Computed values

Task: estimate the RPBE result for a (112) slab of LaAu2Al2 (P4/nmm).
Answer: ΔE_O (RPBE) -2.102 eV

Task: estimate the RPBE result for the (111) surface of beta-MgPd3 (Pm-3m).
Answer: ΔE_O (RPBE) 1.01 eV, E_ads of CO (RPBE) -1.61 eV and RPBE adsorption energy of O relative to that of CO 2.616 eV